Computed values

| Crystal | System | Functional | Remark | Initial-state O 1s binding energy relative to the average for oxygen in the defect-free film [eV] | Initial-state contribution to the O 1s binding energy shift, referenced to the same atom with no defect present [eV] |
|---|---|---|---|---|---|
| amorphous InGaZnO4 | O atom (bonded to 2 Ga and 1 Zn; 2.84 Å from the defect) at an O vacancy holding one H (charge +1; as H on metal; the missing O was bonded to 2 Ga and 1 Zn; nearest metals Ga at 1.9 Å, Zn at 2.4 Å, Ga at 2.9 Å, Ga at 3.0 Å and In at 3.5 Å) | r2SCAN meta-GGA | not checked against measurements; a learned potential made the glass; without the cell's charged background, about 0.2 eV higher per unit of positive charge; with the core hole its sign may differ | 0.28 | 0.28 |